the reaction Ni(EtCp)2* → Ni(EtCp)* + (EtCp)* on Al-terminated Ni2Al3(10-11) was studied in rev-vdW-DF2 (remark: DFT didn't follow the whole path; the saddle is mainly another motion than the bond's breaking), where its Ni-C distance in the transition state (breaking bond) equals 2.20 Å, its magnitude of the transition state's imaginary frequency (rigid slab) equals 65 cm-1, its net Bader charge on the adsorbate in the transition state equals -1.90 e and its zero-point correction to the forward barrier equals -0.14 eV. the reaction Ni(CH2CHCH)(Cp)* → Ni(Cp)* + CH2CHCH* on Ni/Si-terminated NiSi(010) (axes b < a < c) was studied in rev-vdW-DF2, where its Ni-C distance in the transition state (breaking bond) equals 3.02 Å, its magnitude of the transition state's imaginary frequency (rigid slab) equals 105 cm-1, its net Bader charge on the adsorbate in the transition state equals -2.45 e and its zero-point correction to the forward barrier equals -0.05 eV. the reaction Ni(acac)* → Ni* + acac* on Si-terminated NiSi2(111) (acac: acetylacetonate) was studied in rev-vdW-DF2, where its Ni-C distance in the transition state (breaking bond) equals 2.97 Å, its magnitude of the transition state's imaginary frequency (rigid slab) equals 35 cm-1 and its net Bader charge on the adsorbate in the transition state equals -1.54 e.